First-principles data

Formula; Space group; Method; Remark; Result
C₁₄H₁₄Cl₂HgN₂O; P-1; DFT-r2SCAN; doubtful; hole mass (harmonic mean over directions) 3.084 m_e
ZnGeSb; P-3m1; PET-MAD-S 1.6 (machine-learned potential); -; volume 26.8 Å³/atom